[r2SCAN] Cu at the Σ7 (321)[-111] symmetric tilt grain boundary in bcc Mo, substituting for Mo 2.9 Å from the boundary plane, one solute atom per 0.93 nm² (remark: this method missed its lab check): impurity segregation energy with respect to the substitutional position in bulk Mo (negative = attractive) = -0.23 eV